{"formula": "AlAuPr", "sg": "Pnma", "xc": "r2SCAN", "formation enthalpy [eV atom⁻¹]": -0.80}
{"formula": "Be4CdSe5", "sg": "I-4m2", "xc": "r2SCAN+rVV10", "theoretical density [g cm⁻³]": 4.73, "E_compound − E_competing phases [meV atom⁻¹]": 43, "E_coh [eV atom⁻¹]": 3.89}
{"formula": "In2Ba4Te2Se5", "sg": "P4/mbm", "xc": "AMSET without the carriers' screening of phonons (r2SCAN's bands fitted to HSE06's, with spin-orbit coupling)", "μp at 900 K from AMSET [cm²/(V s)]": 1, "(S²σ)_max for hole doping (AMSET, T = 900 K) [μW/(cm K²)]": 2.4, "p-type Seebeck coefficient S (10¹⁹ cm⁻³, 900 K, AMSET) [μV K⁻¹]": 498, "peak p-type ZT at 900 K with an assumed lattice thermal conductivity": 0.20, "AMSET hole mobility along the second-best axis at 900 K [cm²/(V s)]": 2, "hole POP scattering rate at 900 K (undoped crystal) [per ps]": 731.4}
{"formula": "GaTeBr", "sg": "Pmn2_1", "xc": "r2SCAN", "λ (r2SCAN, electron doping of 0.05 e/atom)": 1.12, "ω_log (r2SCAN, electron doping of 0.05 e/atom) [meV]": 7.6, "r2SCAN superconducting transition temperature from anisotropic theory with 0.05 added electrons per atom [K]": 7.7, "Tc at 0.05 e/atom electron doping (r2SCAN) [K]": 7.7}
{"formula": "Mg3MoO6", "sg": "R3", "xc": "r2SCAN, quasi-harmonic to first order", "direction-averaged linear expansion coefficient αL(300 K) computed with the r2SCAN functional [10⁻⁶/K]": 9.6, "r²SCAN mean coefficient of linear thermal expansion (CLTE) between 300 and 1000 K [10⁻⁶/K]": 11.4, "average Grüneisen parameter at 300 K (r2SCAN)": 1.42, "αV BT (300 K, r²SCAN) [MPa/K]": 4.12}
{"formula": "CaAs2O6", "sg": "P-31m", "xc": "r2SCAN+rVV10", "theoretical density [g cm⁻³]": 4.64, "E_compound − E_competing phases [meV atom⁻¹]": -84, "E_coh [eV atom⁻¹]": 4.83}
{"formula": "Sn3TiO8", "sg": "Pc", "case": "(010) surface", "xc": "r2SCAN", "γ_surf [J/m²]": 1.10}
{"formula": "Au4SiSe4", "sg": "I-42m", "xc": "the RPA on the rivals' mixture (on r2SCAN's orbitals)", "RPA energy with respect to decomposition products [meV atom⁻¹]": 55}
{"formula": "Mg6TlNaSe2S6", "sg": "Fm-3m", "xc": "r2SCAN", "theoretical density [g cm⁻³]": 3.89, "E_compound − E_competing phases [meV atom⁻¹]": 99, "E_coh [eV atom⁻¹]": 3.59}
{"formula": "aurostibite (gold diantimonide)", "case": "wavelength: 633, thickness: 10", "xc": "r2SCAN", "yellowness (b*)": -2, "C*ab": 2, "planar-surface αs [%]": 36, "luminous transmittance in daylight (10 nm film) [%]": 14, "width of the energy window where the principal components of Re ε differ in sign [eV]": 0.00, "reflectivity difference ΔR between polarisations at λ = 633 nm [points]": 0}
{"formula": "Sc3O4", "sg": "Cmcm", "xc": "r2SCAN", "theoretical density [g cm⁻³]": 4.26, "E_coh [eV atom⁻¹]": 6.97, "D(EF) [per eV per atom]": 0.199}
{"formula": "Nb3Al5O12", "sg": "P-3c1", "xc": "r2SCAN+rVV10 with independent particles and HSE06's gap", "difference in optical absorption threshold between polarizations [eV]": 2.09, "ε∞ (IPA)": 5.70, "maximum theoretical power conversion efficiency (PCE) of a solar absorber layer 500 nm thick [%]": 8.6, "absorption coefficient at 589 nm [per μm]": 0.00}
{"formula": "NiRaO3", "sg": "P6_3/mmc", "xc": "Slack's formula on r2SCAN's elastic constants", "Slack-model lattice thermal conductivity κL at 300 K [W/m-K]": 1.6}
{"formula": "Pd4LiO5", "sg": "P4_2/mmc", "xc": "r2SCAN", "formation enthalpy [eV atom⁻¹]": -0.77}
{"formula": "calcite-type gallium borate", "case": "temperature: 300", "xc": "Boltzmann equation in r2SCAN", "average lattice thermal conductivity at 300 K from the Boltzmann transport equation with r2SCAN [W/m-K]": 17.12, "minimum over directions of the r2SCAN lattice thermal conductivity (LTC) at 300 K [W/m-K]": 16.9, "highest-to-lowest directional ratio of lattice thermal conductivity κl at 300 K obtained by solving the BTE with r2SCAN force constants": 1.03, "mean ratio of phonon line width to phonon frequency at 300 K (DFT-BTE, r2SCAN) [%]": 1.09, "Wigner coherence term as a fraction of the total lattice thermal conductivity at 300 K (r2SCAN, Boltzmann transport) [%]": 2.10}
{"formula": "Zn2Pt2Ir2WTi", "sg": "P-4m2", "case": "(102) surface", "xc": "r2SCAN", "γ_surf [J/m²]": 2.24}